{"compound": "Al₂Pd", "space_group": "Fm3̄m", "method": "MS-B86bl", "density of electronic states g(E) within roughly 0.2 eV on either side of the Fermi level [states/eV per atom]": 0.380, "⟨vF⟩ [10⁵ m/s]": 10.78}
{"compound": "La2TaNbO8", "space_group": "C2", "system": "+0.8% biaxial strain in the (100) plane", "method": "GW (G0W0@HSE06)", "calculated bandgap energy [eV]": 6.01}
{"compound": "Ru8Al", "space_group": "I4/mmm", "method": "PET-OMat-S (machine-learned potential)", "formation energy from the elements [eV per atom]": 0.28}
{"compound": "Cr3Ge", "space_group": "Fm-3m", "method": "TASK", "total magnetic moment per atom [μB/atom]": 0.68}